DFT results

- rutile-based superlattice of TiO2 and SiO2 layered parallel to the (001) plane, 1 and 1 cation planes in turn, stress-free, space group Cmmm: DD-PBE0 on r2SCAN+rVV10 geometries (remark: not checked against measurements) computed band gap 2.73 eV
- otherwise H-covered Si(110), band of the Ge-Si stretch of SiH3 bonded to Ge (mixed with the motion of the slab's own bonds; one mode per cell) at the reacting site before the step SiH3* → SiH* + H2(g) (at two bonded surface atoms (Ge-SiH3 and Ge-H)), 1.3 nm² cell: rev-vdW-DF2 harmonic wavenumber 328 cm-1